DFT results

According to rev-vdW-DF2, HfSSe in P2/m has a harmonic mean of the directional hole effective masses of 0.260 mₑ.

According to SCAN, BaSrZrSnO6 in I-4, #82 (remark: doubtful) has a harmonic mean of the directional hole effective masses of 1.898 mₑ.

According to LDA, Mg6TeSe5 in P31m, #157 has a harmonic mean of the directional hole effective masses of 0.483 mₑ and a mixing energy relative to MgTe and MgSe in the P63mc structure of 6.160 meV atom⁻¹.

At the PBEsol level, K3TaNb2O9 in Amm2, #38 (remark: doubtful) shows a harmonic mean of the directional hole effective masses of 1.474 mₑ.

According to PBEsol, a two-dimensional crystal of r-BN (1L nanosheet) has a harmonic mean of the directional hole effective masses of 0.626 mₑ.

According to TPSS, SnSiGeC3 in Cm, #8 has a harmonic mean of the directional hole effective masses of 0.418 mₑ.

According to AM05, SnGeSi6O16 in Fmmm has a harmonic mean of the directional hole effective masses of 1.311 mₑ and a mixing energy relative to GeSi3O8 and SnSi3O8 in the Pmmm structure of -1.565 meV atom⁻¹.

At the r²SCAN+D3(BJ) level, Mg2Bi3SbO12 in Cmm2, #35 shows a harmonic mean of the directional hole effective masses of 1.619 mₑ and a mixing energy relative to MgBi2O6 and MgSb2O6 in the P42/mnm structure of 3.461 meV atom⁻¹.